Crystal  Symmetry  System  Functional  Calculated minimum direct band gap [eV]
Al3B5N8  No. 6  pressure: 1 GPa  LDA  1.963